DFT results

compound & symmetry & method & result \\
\hline
Re3FePdNi3 & P4mm & PBEsol & density 14.81 g/cm³; mean distance to the nearest neighbour 2.567 Å; lattice constant a 2.590 Å; lattice constant c 14.99 Å; mean distance from the Re site to its 12 nearest neighbours 2.621 Å \\
Hf4MoGe3 & I4/mcm & PET-MAD-S 1.6 (machine-learned potential) & shear modulus (Hill average) 65.94 GPa; Young's modulus (Hill average) 171.3 GPa; elastic constant C11 267.8 GPa; elastic constant C12 99.93 GPa; elastic constant C13 70.17 GPa; elastic constant C33 265.3 GPa \\